Al on Sn's site in Ag2CdSnSe2S2 in Fmm2 was studied in r²SCAN+rVV10 with HSE06 band edges, where its trap level E<sub>t</sub> − E<sub>v</sub> (−1/0) equals 0.05 eV and its trap depth E<sub>c</sub> − E<sub>t</sub> (−1/0) equals 0.86 eV. Within r²SCAN with HSE06 band edges, a gallium self-interstitial in wurtzite GaAs (at the chemical potential limit most favorable to the defect) (remark: further charges may be stable) is found to have a defect formation energy with E<sub>F</sub> halfway between the VBM and CBM of 2.30 eV. Within HSE06, boron incorporated on the silicon sublattice neighboring copper at an interstitial site in alpha-quartz SiO<sub>2</sub> in P3<sub>2</sub>21 is found to have an E<sub>bind</sub> for (B<sub>Si</sub>–Cu<sub>i</sub>)<sup>•</sup> formed from B<sub>Si</sub><sup>×</sup> + Cu<sub>i</sub><sup>•</sup> (> 0 is attractive) of 2.36 eV and an E<sub>bind</sub> for (B<sub>Si</sub>–Cu<sub>i</sub>)<sup>×</sup> formed from B<sub>Si</sub>′ + Cu<sub>i</sub><sup>•</sup> (> 0 is attractive) of 1.56 eV. Within r²SCAN with HSE06 band edges, a fluorine self-interstitial in F5 Hf1 Rb1 in Cmce is found to have an unpaired-electron count n<sub>unp</sub> at a net charge of +1 of 0.00, an unpaired-electron count n<sub>unp</sub> at a net charge of 0 of 1 and an unpaired-electron count n<sub>unp</sub> at a net charge of -1 of 0.00. Within r²SCAN, a (010)-oriented Ga1 La2 Rh2 surface in Cmce (La termination above Rh) is found to have a mean of the two principal surface stresses (tension positive) of 1.2 N/m. Carbon incorporated on the oxygen sublattice neighboring sulfur incorporated on the oxygen sublattice in monoclinic HfO<sub>2</sub> in P2<sub>1</sub>/c was studied in r²SCAN (remark: C_O–S_O(+4) may not be converged; a level of C_O–S_O may be missing), where its metastable trap level E<sub>t</sub> − E<sub>v</sub> (+4/+5) equals 0.81 eV and its metastable trap level E<sub>t</sub> − E<sub>v</sub> (+3/+4) equals 1.92 eV. Within HSE06, a chemically disordered alloy of VGaO<sub>3</sub> in C2/c is found to have a theoretical bandgap of 2.58 eV. Within r²SCAN+rVV10, C<sub>12</sub>H<sub>9</sub>Ag<sub>3</sub>As<sub>2</sub>N<sub>2</sub>O<sub>12</sub> in P-1 is found to have an Ag–O nearest-neighbor distance of 2.19 angstrom. Within r²SCAN, a dilute Au solute in L10 MnIr in P4/mmm (remark: it replaces Ir) is found to have a dissolution enthalpy under solute-saturated conditions of 0.40 eV and a solute-induced volume change of 5.2 Å³ per solute atom. Within DD-RSH-CAM, hydrogen at an interstitial site in F3 Nb1 O1 in Cmcm is found to have a trap level E<sub>t</sub> − E<sub>v</sub> (0/+1) of 5.84 eV and a trap depth E<sub>c</sub> − E<sub>t</sub> (0/+1) of 0.01 eV. An oxygen self-interstitial in Li1 O2 Sc1 in I4<sub>1</sub>/amd was studied in HSE06, where its trap level E<sub>t</sub> − E<sub>v</sub> (0/+1) equals 0.59 eV, its trap depth E<sub>c</sub> − E<sub>t</sub> (0/+1) equals 5.16 eV, its trap level E<sub>t</sub> − E<sub>v</sub> (−2/0) equals 3.39 eV and its trap depth E<sub>c</sub> − E<sub>t</sub> (−2/0) equals 2.37 eV. Al1 Ni2 O4 in Fd-3m was studied in r²SCAN, where its magnetic moment per atom equals 0.43 μB per atom. Fe1 Ir2 O12 Sr6 in C2/m was studied in r²SCAN, where its magnetic moment per atom equals 0.38 μB per atom. A neutral missing scandium atom in Ir1 Rh1 Sc1 Si2 in I-4m2 (under scandium-rich conditions) was studied in r²SCAN, where its unrelaxed defect formation energy equals 3.85 eV and its change in total magnetic moment equals 0.0 μB. Within r²SCAN+U, a random alloy of Ba3Mn1.5V0.5O8 in R-3m is found to have an average sphere-integrated spin moment magnitude per Mn atom of 1.53 μB. ordered Mg<sub>0.25</sub>Cd<sub>0.5</sub>Zn<sub>0.25</sub>Te in I-4 was studied in r²SCAN+rVV10, where its Zn–Te nearest-neighbor distance equals 2.64 angstrom, its Mg–Te nearest-neighbor distance equals 2.77 angstrom and its Cd–Te nearest-neighbor distance equals 2.82 angstrom.